Calculated properties

The (103) surface of MgZnO2 [I-42d] was studied in r2SCAN, where its γ_surf equals 1.64 J m-2. The (11-1) surface of MgGaF5 [P1] was studied in r2SCAN, where its γ_surf equals 0.62 J m-2. Within r2SCAN+rVV10, the (011) CeHf₇O₁₆ surface [P1] is found to have a γ_surf of 1.55 J m-2. Within r2SCAN, the (100) ZnInGaSe₄ surface [I4̄] is found to have a γ_surf of 0.47 J m-2. Within r2SCAN, the (211) Sc₄ZnAl₃ surface [Im3̄m] is found to have a γ_surf of 1.55 J m-2. the (211) chalcopyrite-ordered GaSb₀.₅As₀.₅ surface was studied in r2SCAN+rVV10, where its γ_surf equals 0.82 J m-2. the (201̄) LaAu₃Si₂ surface [C2/m] was studied in r2SCAN, where its γ_surf equals 0.88 J m-2. Within LDA, the (11-1) surface of Mo5Cr11 [Pm] (no spin) is found to have a γ_surf of 3.50 J m-2. the (021) CuIn₅Se₄S₄ surface [C2] was studied in r2SCAN (remark: perhaps lowered by a distortion), where its γ_surf equals 0.40 J m-2. Within r2SCAN, the (010) BiSbO₄ surface [P1̄] is found to have a γ_surf of 0.81 J m-2. the (103) AgCd₂AlTe₄ surface [I4̄] was studied in r2SCAN+rVV10, where its γ_surf equals 0.48 J m-2. The (112) surface of Pb2IClF2 [P4mm] was studied in r2SCAN+rVV10, where its γ_surf equals 0.38 J m-2. Within r2SCAN, the (112̄4) Zr₂Te₃ surface [P3̄1c] is found to have a γ_surf of 0.54 J m-2. Within r2SCAN, the (112̄1) Ca₂Pt₆As₃ surface [P6̄2m] is found to have a γ_surf of 1.03 J m-2. Within r2SCAN, the (211) surface of SrSm2O4 [Fd-3m] (remark: may be polar) is found to have a γ_surf of 1.27 J m-2. the (001) BaP₈ surface [P1̄] was studied in r2SCAN, where its γ_surf equals 0.53 J m-2.